Calculated properties

Calculations on a surface Ni atom (bonded to 4 Si, and to F of the adsorbate; 0.2 Å above the adsorbate-free surface's top heavy atom) beside reacted MoF6 (split into F4Mo (on Ni and Si) and 2 × F (on Si)) on bare NiSi(010), in the setting Pnma, whose b is the shortest axis (coverage 0.89 per nm²) with RPBE ΔSCF on r2SCAN+rVV10 geometries (remark: its lab check passed, but had no case like this; the thin slab distorts; the surface is metastable, as it has a lower form; other products may be lower) yield a ΔBE(Ni 2p3/2) vs. the substrate peak of -0.62 eV. With RPBE ΔSCF on r2SCAN+rVV10 geometries, we obtain for a Ni atom (bonded to 2 O and 2 N) of gaseous bis(1-dimethylamino-2-methyl-2-propoxo)nickel (Ni(dmamp)2) (single molecule in vacuum) (remark: its lab check passed, but lacked some of these elements; functionals disagree widely; less sure for a transition metal in a compound) a ΔE_B(Ni 2p3/2) relative to Ni bound to 4 C in Ni(CO)4(g) of -3.07 eV.